Calculated properties

formula; space group; theory; shear modulus [GPa]; Young's modulus [GPa]; Poisson ratio; density [g/cm³]; hydrostatic bulk modulus [GPa]; universal anisotropy index
LaRhGa2; #65; DFT-r2SCAN; 34.5; 92.6; 0.34; 7.60; 95.2; 1.1